First-principles data

- clean wz-ZnO(10-10) surface, C atom (bonded to 3 H and C) of intact adsorbed EtSH, adsorbate coverage of 0.75 per nm²: r²SCAN on r²SCAN+rVV10 geometries (remark: at best metastable, as a reacted form is lower) initial-state Bader charge of C (no core hole) -0.04 e, Bader charge on core-ionised C, counting the hole's positive charge -1.13 e, Bader electron gain ΔN of the adsorbate in response to core ionization (overestimates the transferred charge) 0.13
- bare monoclinic HfO2(001), C atom (bonded to H, O and 2 C) of intact adsorbed iPrOH, coverage 0.95 per nm²: r²SCAN on r²SCAN+rVV10 geometries (remark: the surface is metastable, as it has a lower form; at best metastable, as a reacted form is lower; a bond of the surface opens) initial-state Bader charge of C (no core hole) 0.39 e, Bader charge on core-ionised C, counting the hole's positive charge -0.60 e, Bader electron gain ΔN of the adsorbate in response to core ionization (overestimates the transferred charge) 0.15
- α-cristobalite SiO2(101) with 4.9 single silanols per nm², C atom (in C7H9MgO3; bonded to 2 H and 2 C) of the adsorbed product of the step O-Mg(EtCp)* + O3 → O-Mg(EtCpO3)* (earlier: Mg(EtCp)2 binds at O-H and loses EtCp as EtCpH), coverage 0.61 per nm²: r²SCAN on r²SCAN+rVV10 geometries (remark: the product may have lower forms) initial-state Bader charge of C (no core hole) -0.01 e, Bader charge on core-ionised C, counting the hole's positive charge -1.12 e, Bader electron gain ΔN of the adsorbate in response to core ionization (overestimates the transferred charge) 0.06
- bare anatase-phase TiO2 (101) substrate, C atom (bonded to H and 2 C; one of 2 alike) of intact adsorbed thiophene, adsorbate coverage of 0.86 per nm²: r²SCAN on r²SCAN+rVV10 geometries initial-state Bader charge of C (no core hole) 0.10 e, Bader charge on core-ionised C, counting the hole's positive charge -1.20 e, Bader electron gain ΔN of the adsorbate in response to core ionization (overestimates the transferred charge) 0.11
- bare GaAs(110) surface, C atom (bonded to 3 H and Si; one of 2 alike) of intact adsorbed SiMe2(NMe2)2, adsorbate coverage of 0.74 per nm²: r²SCAN on r²SCAN+rVV10 geometries initial-state Bader charge of C (no core hole) -0.72 e, Bader charge on core-ionised C, counting the hole's positive charge -1.42 e, Bader electron gain ΔN of the adsorbate in response to core ionization (overestimates the transferred charge) 0.13, range (max − min) of C 1s shifts over like atoms in the initial-state approximation 0.16 eV
- 4H-SiC, vanadium on the Si site paired with Sc on the Si site, 4H polytype, charge 0, on the Si site with 4 C at 1.88 to 1.89 Å and the Si site with 4 C at 1.89 to 1.90 Å, atom: C with 1 V at 1.83 Å, 2 Si at 1.87 Å and 1 Sc at 2.15 Å, 1.8 Å from the defect: DFT (r2SCAN) ground-state partial charge on carbon from Bader analysis -2.10 e, Bader charge difference Δq of C (defective minus pristine crystal) 0.63 e
- bare Cu(111), C atom (in C10H10La; bonded to H, 2 C and La; one of 10 alike) of reacted LaCp3 (split into C10H10La (on Cu) and C5H5 (on Cu)), coverage 1.14 per nm²: r²SCAN on r²SCAN+rVV10 geometries (remark: other products may be lower; a charge-transfer final state, so the main line may lie higher) Bader charge on core-ionised C, counting the hole's positive charge -1.29 e, Bader electron gain ΔN of the adsorbate in response to core ionization (overestimates the transferred charge) 0.68
- bare (111)-oriented iridium surface, C atom (in C2CoNO3; bonded to O and Co, and to Ir of the surface) of reacted Co(CO)3(NO) (split into C2CoNO3 (on Ir) and CO (on Ir)), adsorbate coverage of 0.98 per nm²: r²SCAN on r²SCAN+rVV10 geometries (remark: other products may be lower) initial-state Bader charge of C (no core hole) 0.87 e, Bader charge on core-ionised C, counting the hole's positive charge 0.18 e, Bader electron gain ΔN of the adsorbate in response to core ionization (overestimates the transferred charge) 1.03
- an extra C atom in amorphous Ta50Si20N30, in one cell, at the highest saddle of the easiest endless path, with nearby atoms Ta 1.98, Si 1.99, Ta 2.05, Ta 2.23 Å away: DFT (r2SCAN) (remark: a learned potential made the glass) Bader atomic charge q(C) -1.81 e, approximate partial molar volume of carbon (per atom) 6.6 Å3, largest shift in a host atom's position (one tantalum atom) 0.46 Å
- bare, unpassivated (-111) surface of the monoclinic polymorph of ZrO2, C atom (bonded to 2 H, C and Ga; C-C 1.53 Å, C-Ga 1.99 Å) of intact adsorbed GaEt3, adsorbate coverage of 0.75 per nm²: r²SCAN on r²SCAN+rVV10 geometries initial-state Bader charge of C (no core hole) -0.31 e, Bader charge on core-ionised C, counting the hole's positive charge -1.15 e, Bader electron gain ΔN of the adsorbate in response to core ionization (overestimates the transferred charge) 0.13
- bare MgO(100) surface, C atom (bonded to H, O and 2 C; one of 4 alike) of intact adsorbed Ti(OiPr)4, adsorbate coverage of 0.57 per nm²: r²SCAN on r²SCAN+rVV10 geometries initial-state Bader charge of C (no core hole) 0.60 e, Bader charge on core-ionised C, counting the hole's positive charge -0.54 e, Bader electron gain ΔN of the adsorbate in response to core ionization (overestimates the transferred charge) 0.14, range (max − min) of C 1s shifts over like atoms in the initial-state approximation 0.22 eV
- bare Si0.5Ge0.5(100), with buckled dimers (p(2×2)), C atom (in C2H6N; bonded to 3 H and N; one of 2 alike) of reacted HfCp(NMe2)3 (split into C9H17HfN2 (on Ge) and C2H6N (on Si)), coverage 0.82 per nm²: r²SCAN on r²SCAN+rVV10 geometries (remark: one random arrangement of the alloy; other products may be lower) initial-state Bader charge of C (no core hole) 0.40 e, Bader charge on core-ionised C, counting the hole's positive charge -0.76 e, Bader electron gain ΔN of the adsorbate in response to core ionization (overestimates the transferred charge) 0.16, range (max − min) of C 1s shifts over like atoms in the initial-state approximation 0.08 eV
- bare Ge(100) in the p(2×2) buckled-dimer reconstruction, C atom (in C6H18N3Zr; bonded to 3 H and N; C-N 1.47 Å) of the adsorbed product of the step Zr(NMe2)4 → Zr(NMe2)3* + NMe2*, adsorbate coverage of 0.78 per nm²: r²SCAN on r²SCAN+rVV10 geometries (remark: the product may have lower forms) initial-state Bader charge of C (no core hole) 0.33 e, Bader charge on core-ionised C, counting the hole's positive charge -0.82 e, Bader electron gain ΔN of the adsorbate in response to core ionization (overestimates the transferred charge) 0.26
- bare AlN(10-10) surface, C atom (in C10H24N3W; bonded to 3 H and C; one of 6 alike) of reacted W(NtBu)2(NMe2)2 (split into C10H24N3W (on Al and N) and C2H6N (on Al)), adsorbate coverage of 0.59 per nm²: r²SCAN on r²SCAN+rVV10 geometries (remark: other products may be lower) initial-state Bader charge of C (no core hole) 0.02 e, Bader charge on core-ionised C, counting the hole's positive charge -1.08 e, Bader electron gain ΔN of the adsorbate in response to core ionization (overestimates the transferred charge) 0.20, range (max − min) of C 1s shifts over like atoms in the initial-state approximation 0.58 eV
- La2O3(0001) (hexagonal phase, clean surface), C atom (bonded to O and Mo, and to O of the surface) of intact adsorbed Mo(CO)6, adsorbate coverage of 0.83 per nm²: r²SCAN on r²SCAN+rVV10 geometries (remark: a bond of the surface opens) initial-state Bader charge of C (no core hole) 1.20 e
- distorted, bare (100) slab of cubic TaN, C atom (bonded to H and 2 C, and to Ta of the surface; C-C 1.52 Å, C-surface Ta 2.27 Å) of intact adsorbed Ru(EtCp)2, adsorbate coverage of 0.65 per nm²: r²SCAN on r²SCAN+rVV10 geometries (remark: the thin slab distorts; the surface is metastable, as it has a lower form; a lower magnetic state wasn't used; partly dissociated, with a bond stretched by over 18%; a bond of the surface opens) initial-state Bader charge of C (no core hole) -0.28 e, Bader charge on core-ionised C, counting the hole's positive charge -1.12 e, Bader electron gain ΔN of the adsorbate in response to core ionization (overestimates the transferred charge) 0.73